Simulation summary

Task: estimate the r²SCAN+rVV10 result for a loss peak (mostly the bend of OH bonded to Hf and Si) in the infrared difference spectrum (after less before, reacting groups only, field normal to the surface, 20 cm-1 line width) of the step O-HfCl3* + tBuOH → O-HfCl2(OtBu)* + HCl (earlier: HfCl4 binds at O-H and loses Cl as HCl) on (101) surface of α-cristobalite SiO₂ with 4.9 Q³ silanols/nm² (1.6 nm² cell) (remark: not checked against measurements; the product may have lower forms).
Answer: lost infrared intensity, normalised to one cell and quoted for a single line of matching height 110 km/mol